| Formula | Space group | Theory | B0 [GPa] |
|---|---|---|---|
| LiTl4F5 | I4/m | r2SCAN+rVV10 | 31 |